Simulation summary

When a NiMgO₂(112̄0) slab in #166 (8.9 Å slab) is calculated with DFT (PBEsol), the magnetic moment per atom is 0.4 μB/atom.